Calculated properties

formula, symmetry, case, method, surface formation energy [J/m2]
Sc6K2S9(2-1-12) surface, P-31m, -, r2SCAN meta-GGA, 0.48
Ge5As2Te8(0001) surface, P-3m1, -, r²SCAN+D4, 0.13
Sc7ZrV7O29(CO3), Cm, (20-1) surface, r2SCAN meta-GGA, 0.58
Rb4TiO4, P-1, (31-2) surface, r2SCAN meta-GGA, 0.34
Pt4Co5(2 1 1) surface, I4/mmm, -, r2SCAN meta-GGA, 2.11
Ta8Ir8Sr15NaO48(10-11) surface, R3, -, r2SCAN meta-GGA, 1.68
Pb3AgBa3(2 0 -1) surface, C2/m, -, r2SCAN meta-GGA, 0.35
Ta5CN4(01-15) surface, R-3m, -, r2SCAN meta-GGA, 2.92